Simulation summary

NiTiGe half-Heusler
functional: DFT-PBE
remark: without LO-TO splitting
highest-frequency Γ mode without LO–TO splitting: 275 cm⁻¹

ordered In0.5Al0.5N [R-3m]
functional: PET-OMAD-S (machine-learned potential)
remark: without LO-TO splitting
highest-frequency Γ mode without LO–TO splitting: 618 cm⁻¹